Simulation summary

Calculations on tetragonal TiSiO4 (I-4, No. 82) with r2SCAN, of the electrons alone, at long wavelengths yield an index of refraction (n) of 1.578 and a birefringence δ of 0.003.
With r2SCAN, of the electrons alone, at long wavelengths, we obtain for tetragonal Cs2NaTa(O2)4 (I-42m, No. 121) an index of refraction (n) of 1.646 and a birefringence δ of 0.017.
With r2SCAN, of the electrons alone, at long wavelengths, we obtain for rhombohedral KNaMg2F6 (R3, No. 146) an index of refraction (n) of 1.399 and a birefringence δ of 0.001.
With r2SCAN, of the electrons alone, at long wavelengths, we obtain for CsBr2F (P4/mmm) an index of refraction (n) of 1.822 and a birefringence δ of 0.814.
With r2SCAN, of the electrons alone, at long wavelengths, we obtain for trigonal NiHfSe2 (P3m1, No. 156) an index of refraction (n) of 2.996 and a birefringence δ of 1.026.
With r2SCAN, of the electrons alone, at long wavelengths, we obtain for BaBe2(PO4)2 (C2/c) an index of refraction (n) of 1.621 and a birefringence δ of 0.010. Measurements on BaBe2(PO4)2 (minjiangite, P6/mmm) find a refractive index of 1.587 (single crystal, at 589 nm, in the basal plane).
Calculations on wurtz-stannite Ag2CdGeS4 with r2SCAN, of the electrons alone, at long wavelengths yield an index of refraction (n) of 2.509 and a birefringence δ of 0.091.
With r2SCAN, of the electrons alone, at long wavelengths, we obtain for trigonal KLiCa2(PO4)2 (P-3, No. 147) an index of refraction (n) of 1.653 and a birefringence δ of 0.049.